Q: What does PBEsol on r2SCAN geometries give for Re migration by the vacancy mechanism in RuSi (Pm-3m) (on Ru's site, paired with a vacancy of Ru) (remark: not checked against measurements)?
A: The solute–vacancy binding enthalpy at 0 K (positive when the pair is bound) is -0.12 eV.

Q: What does RPBE on r2SCAN geometries give for Cr diffusion by exchange with a vacancy in orthorhombic iridium monosilicide (#62) (Ir sublattice, paired with V_Ir, lattice parameters b < a < c) (remark: not checked against measurements)?
A: The solute–vacancy binding enthalpy at 0 K (positive when the pair is bound) is 0.12 eV.

Q: What does RPBE on r2SCAN geometries give for Ir migration by the vacancy mechanism in TiSi2 (Fddd) (on Ti's site, paired with a vacancy of Ti, axes a < b < c) (remark: not checked against measurements)?
A: The solute–vacancy binding enthalpy at 0 K (positive when the pair is bound) is 0.44 eV.

Task: estimate the r2SCAN result for Ga diffusion by exchange with a vacancy in hexagonal tantalum mononitride (#189) (on the Ta sublattice, in a pair with one Ta vacancy) (remark: not checked against measurements; may not be converged with the cell's size).
Answer: solute–vacancy binding enthalpy at 0 K (positive when the pair is bound) -0.10 eV

Task: estimate the r2SCAN result for Sb diffusion by exchange with a vacancy in tetragonal copper dialuminide (#140) (on the Al sublattice, in a pair with one Al vacancy) (remark: not checked against measurements).
Answer: solute–vacancy binding enthalpy at 0 K (positive when the pair is bound) 0.31 eV

Q: What does r2SCAN give for Ir diffusion by exchange with a vacancy in cubic zirconium monocarbide (#225) (on the C sublattice, in a pair with one C vacancy) (remark: not checked against measurements)?
A: The solute–vacancy binding enthalpy at 0 K (positive when the pair is bound) is 0.36 eV.

Q: What does PBEsol on r2SCAN geometries give for Pd diffusion by exchange with a vacancy in hexagonal tungsten monocarbide (#187) (on the W sublattice, in a pair with one W vacancy) (remark: not checked against measurements)?
A: The solute–vacancy binding enthalpy at 0 K (positive when the pair is bound) is 0.85 eV.

Q: What does RPBE on r2SCAN geometries give for Au diffusion by exchange with a vacancy in hexagonal Al1 N1 Ti2 (#194) (on the Al sublattice, in a pair with one Al vacancy) (remark: not checked against measurements)?
A: The solute–vacancy binding enthalpy at 0 K (positive when the pair is bound) is 0.05 eV.